monoclinic ordered GeS₀.₅Se₀.₂₅Te₀.₂₅ (Cm, monoclinic) was studied in DFT (r2SCAN) (remark: doubtful: it relaxed to a cell whose proportions differ from the given one's by over 8%), where its formation energy equals -0.13 eV/atom. monoclinic Ti₄BO (P2/m, monoclinic) was studied in DFT (PBEsol), where its formation energy equals -1.11 eV/atom. Within MACE-MPA-0 (machine-learned potential), tetragonal lanthanum scandium arsenide (LaScAs) (P4/nmm, tetragonal) is found to have a formation energy of -1.04 eV/atom. Within vdW-DF3-opt1, ZrMo2N3 (P4/mmm) is found to have a formation energy of -0.88 eV/atom. hexagonal potassium lanthanum oxide (KLaO₂) (P6₃/mmc, hexagonal) was studied in DFT (r2SCAN), where its formation energy equals -2.86 eV/atom. Within DFT (LDA), rhombohedral In₅Ga₂AsSb₆ (R3m, rhombohedral) (remark: doubtful: it includes the strain energy of another functional's geometry) is found to have a formation energy of -0.11 eV/atom. Within DFT (r2SCAN), tetragonal La-Ru-Sn compound LaRuSn (P4/nmm, tetragonal) is found to have a formation energy of -0.60 eV/atom. Sr3ZnGa3Si2 (P-62m) was studied in DFT (PBEsol), where its formation energy equals -0.36 eV/atom. tetragonal Zr-Co-Al compound ZrCoAl₅ (P4/mmm, tetragonal) was studied in DFT (PBEsol), where its formation energy equals -0.51 eV/atom. GaAl2BSb4 (Pmm2) was studied in DFT (r2SCAN), where its formation energy equals -0.01 eV/atom. rhombohedral ordered Ga₀.₅Al₀.₅P₀.₇₅As₀.₂₅ (R3m, rhombohedral) was studied in AM05 (remark: doubtful: it includes the strain energy of another functional's geometry), where its formation energy equals -0.43 eV/atom. Within hybrid DFT (HSE06), orthorhombic Sc-Ag-Zn-Sn compound ScAgZnSn (Pmmm, orthorhombic) is found to have a formation energy of -0.36 eV/atom.